Computed values

crystal & symmetry & case & theory & work function [eV] \\
\hline
Rh3PdIn4 & I4/mmm & (112) surface & r2SCAN & 4.53 \\
hexagonal Ti$_2$CrC$_3$ (titanium chromium carbide) & P6$_3$/mmc & (10$\bar{1}$2)-oriented surface & r2SCAN & 4.83 \\
Ta8AsS & Pmma & (001) surface & r2SCAN & 4.43 \\
Lu3Zr4Pd4 & I4/mmm & (001) surface & r2SCAN & 3.88 \\
trigonal Hf$_2$N$_2$Te & P$\bar{3}$m1 & (10$\bar{1}$2)-oriented surface & r2SCAN+rVV10 & 4.67 \\
monoclinic Ti$_4$Os$_5$Ge (titanium osmium germanide) & P2$_1$/m & (30$\bar{1}$)-oriented surface & r2SCAN & 4.70 \\
orthorhombic Ta$_3$Be$_2$Si (tantalum beryllium silicide) & Pnma & (102)-oriented surface & r2SCAN & 4.44 \\
rhombohedral LaNiO$_3$ & - & (10$\bar{1}$4)-oriented surface & r2SCAN & 5.64 \\